Calculated properties

formula, space group, functional, reaction energy for loss of solid Ga [eV per Ga atom]
Rh5AuGa4, R-3m, r²SCAN, 1.46